First-principles data

t-HfO₂ (101) slab in vacuum (P42/nmc, 6 cation layers), indexed on a 3.6 × 3.6 × 5.2 Å cell, bare, doped with 1 N for O and 1 F for O per 45 Å² cell, dopants in the second cation layer / PBEsol on r²SCAN+rVV10 geometries (remark: the same calculation in r2SCAN+rVV10 missed its lab check; includes the doped film's leaving its phase; the doped film is only metastable with the dopants in the middle) / segregation energy from the film's middle (negative if favorable): -1.056 eV per N
a free-standing (101) film of 6 cation layers cut from tetragonal (P42/nmc) Hf0.5Zr0.5O2, indexed on a 3.6 × 3.6 × 5.2 Å cell, Hf and Zr in alternate planes, bare, doped with 2 N for O and 1 O vacancy per 45 Å² cell, dopants in the second cation layer / r²SCAN on r²SCAN+rVV10 geometries (remark: the same calculation in r2SCAN+rVV10 missed its lab check; the doped film is only metastable; the doped film is only metastable with the dopants in the middle) / segregation energy from the film's middle (negative if favorable): -0.590 eV per N